Cu2 La2 O5(111) surface in #55 (terminated by O (out of LaCuO), with La, Cu, O, O, LaCu (out of LaCuO) and O beneath) was studied in r²SCAN, where its outer atoms move out from slab middle (O) equals -0.52 Å.

Within r²SCAN, Cs1 F7 Sb2(010) surface in #15 (terminated by 2 F, with F beneath) is found to have an outer atoms move out from slab middle (F) of -0.08 Å.

In2 O6 Zn3(001) surface in #11 (terminated by 3 O, with 3 Zn beneath) was studied in r²SCAN, where its outer atoms move out from slab middle (O) equals 0.06 Å.

Within r²SCAN, the (110) surface plane of CaMoO4 (calcium molybdate) in #141 (terminated by 2 O, with CaMo beneath) is found to have an outer atoms move out from slab middle (O) of 0.03 Å.